Crystal  System  Method  Remark  Preferred charge state for a Fermi level at the Si valence-band edge [e]  Stable charge q with the Fermi energy at the bottom of the Si conduction band [e]
O-vacancy–F complex near the interface of HfO2 on SiO2 on Si(001) (model 2)  distance from interface 1 0.0 Å, within Si, upper (001) face adjoining SiO2  DFT-r2SCAN  one site in one model; shallow levels aren't counted  1  -1
regular Si-Si bond with added N near the SiO2/Si(001) interface (model 3)  1.6 angstroms inside the silicon from interface 1  DFT-HSE06  one site in one model; shallow levels aren't counted; the defect moves or rebonds away from this site; its rebonding leaves an atom further out short of a bond  1  -1
oxygen vacancy with added fluorine near the interface between Si4O5N2 and (001) silicon  distance from interface 1 into the amorphous Si4O5N2: 1.5 Å  DFT-r2SCAN  one site in one model; shallow levels aren't counted; the passivant doesn't stay bonded at the defect  1  -1
nitrogen vacancy with added oxygen near the interface between Si3N4 and (001) silicon  distance from interface 1 into the amorphous Si3N4: 2.1 Å  DFT-HSE06  one site in one model; shallow levels aren't counted; includes a wider rearrangement of the stack; the defect moves or rebonds away from this site  1  -1
O vacancy near the interface of Hf0.5Zr0.5O2/SiO2 on Si(001)  0.1 Å into amorphous Hf0.5Zr0.5O2 from interface 2, the first SiO2/Hf0.5Zr0.5O2 interface  DFT-r2SCAN  one site in one model; shallow levels aren't counted; the defect moves or rebonds away from this site; includes a wider rearrangement of the stack; a lower state of another sort isn't counted; a lower structure may be missing  2  0.00
Si vacancy with added 3 H near the interface of HfO2 on Si(001)  distance from interface 1 3.1 Å, within Si, upper (001) face adjoining HfO2  TASK  one site in one model; shallow levels aren't counted  1  -1
silicon monovacancy near the interface of Si2N2O with the (001) face of silicon  0.9 Å into the Si from interface 2, at a site bonded to 1 N + 1 O + 2 Si  HISS  one site in one model; shallow levels aren't counted; the carrier is trapped on other atoms nearby; a broken-symmetry spin state  1  -1
O vacancy near the interface of ZrO2/SiO2 on Si(001)  interface 3 (2nd SiO2/ZrO2) + 2.8 Å into a-ZrO2, site with 4 bonded Zr  HISS  one site in one model; shallow levels aren't counted; the defect moves or rebonds away from this site; a lower structure may be missing  2  0.00